cleavage of the Si-O bond of Si(OH)$_2$-O by HF with H$_3$PO$_4$ in aqueous solution, ring Si(OH)$_2$O(SiH$_2$O) (cluster model of strained SiO$_2$), 3 extra explicit H2O, [preassociated etchant] = 1 M, associative mechanism by B3LYP-D4/C-PCM (remark: this method missed its lab check) => Gibbs energy rise at 25 °C (between the two points that set ωB97M-V's barrier) 16.2 kJ/mol
the aqueous oxidation of the Si-H bond of Si(SiH3)3-H (a cluster model of silicon) by HO2⁻, 1 further explicit water, etchant at 1 mol/L, multistep oxidation by B3LYP-D4/C-PCM (remark: this method missed its lab check; with so few waters the barrier may be far off) => Gibbs energy rise at 25 °C (between the two points that set ωB97M-V's barrier) 75.1 kJ/mol
aqueous cleavage of the Hf-O bond of Hf(OH)$_3$-OHf(OH)$_3$ (a cluster model of HfO$_2$) by oxalic acid, 3 additional explicit H₂O, etchant at 1 mol L⁻¹, path starting with binding of the new group at the metal center by B3LYP-D4/C-PCM (remark: this method missed its lab check; the metal has fewer neighbors than in many solids, so may react far more easily than its film; the metal may hold too few waters; ωB97M-V's barriers on metals are below measured ones; forms with a further bridge, which can be much lower, were left out) => Gibbs energy rise at 25 °C (between the two points that set ωB97M-V's barrier) 60.7 kJ/mol
reaction of H$_3$PO$_4$ with Y(OH)F(H$_2$O)–OY(OH)$_2$(H$_2$O) (model compound for Y$_2$O$_3$) that cleaves the Y–O linkage in aqueous solution, 3 additional explicit H₂O, etchant at 1 mol L⁻¹, path starting with binding of the new group at the metal center by B3LYP-D4/C-PCM (remark: this method missed its lab check; the vibrations don't confirm a saddle; the metal has fewer neighbors than in many solids, so may react far more easily than its film; the metal may hold too few waters; ωB97M-V's barriers on metals are below measured ones; forms with a further bridge, which can be much lower, were left out) => Gibbs energy rise at 25 °C (between the two points that set ωB97M-V's barrier) 37.7 kJ/mol